Calculated properties

Calculations on vacancy-ordered double perovskite Rb2SnBr6 with PBEsol+D3 yield a formation energy of -1.6 eV per atom. Calculations on Cd2TiGeO6 (space group R3) with PBEsol (remark: doubtful: it includes the strain energy of another functional's geometry) yield a formation energy of -1.9 eV per atom. With SCAN, we obtain for LuTaO4 (space group Pc) (remark: doubtful: it includes the strain energy of another functional's geometry) a formation energy of -3.5 eV per atom. With PBE, we obtain for CaSe2 (space group I4/mmm) a formation energy of -1.2 eV per atom. Calculations on ordered Hf0.6Zr0.4S2 (space group P-3m1) with PBE+D3(BJ) yield a formation energy of -1.7 eV per atom. Calculations on In8Te3Se3S2 (space group P3m1) with optB88-vdW yield a formation energy of -0.5 eV per atom. With PET-OMAD-S (machine-learned potential), we obtain for Cu3Ga3Sn2 (space group P4mm) a formation energy of 0.1 eV per atom. With r²SCAN, we obtain for a 2D slab of ordered W0.5Mo0.5S2 (remark: doubtful: it includes the strain energy of another functional's geometry) a formation energy of -0.8 eV per atom.